With N12, we obtain for the (110) surface plane of Cs₂Sb (No. 62) (8.8 Å slab) (remark: doubtful: the gap is so narrow that the bands may be crossed or inverted) a calculated minimum direct band gap of 0.048 eV.
With MS-B86bl, we obtain for Ca₄Zn₂N₂BiSb (No. 6) (remark: doubtful: it includes the strain energy of another functional's geometry) an enthalpy of formation of -0.66 eV per atom.
With HISS, we obtain for the (0001) surface plane of Ta₃Te₄ (No. 176) (5.3 Å slab) a density of states within about 0.2 eV of the Fermi energy of 0.339 states/eV per atom.
With PET-OMat-S (machine-learned potential), we obtain for the (001) surface plane of MoAl₄ (No. 87) (10.5 Å slab) a surface energy of 1.72 J m⁻².
Calculations on the (11-20) surface plane of Ru₃PtAl₄ (No. 166) (10.5 Å slab) with rVV10 yield a density of states within about 0.2 eV of the Fermi energy of 0.542 states/eV per atom.
With DFT-PBEsol, we obtain for La₆PS₅ (No. 12) a mean atomic volume of 24.8 Å^3/atom.
Calculations on MgAg₃ (No. 194) with DFT (r2SCAN) yield a density of states within about 0.2 eV of the Fermi energy of 0.253 states/eV per atom.
With HISS, we obtain for the (100) surface plane of CdHgS₂ (No. 115) (10.4 Å slab) a calculated minimum direct band gap of 2.183 eV.
With MGGAC, we obtain for the neutral tellurium vacancy in CsLaTe₂ (No. 194) (calculated in a cell of 32 atoms) (remark: doubtful: the moment doesn't fit the electron count, so bands are partly filled on this k-mesh) a calculated maximum gap around the Fermi energy of 1.346 eV and a calculated energy separation between the highest filled and lowest empty states of 0.000 eV.
With DFT-PBEsol, we obtain for Zn₃Al₃As₂PS₃ (No. 8) a static relative permittivity of 10.4.
With DFT (r2SCAN), we obtain for Zn2Si2PAs3 (C2) a lattice parameter a of 12.10 Å, a unit cell dimension b of 5.561 Å and a c-axis length of 5.541 Å.
Calculations on the (11-20) surface plane of V₄AuAsN₂ (No. 187) (6.0 Å slab) with DFT (r2SCAN) yield a density of states within about 0.2 eV of the Fermi energy of 0.707 states/eV per atom.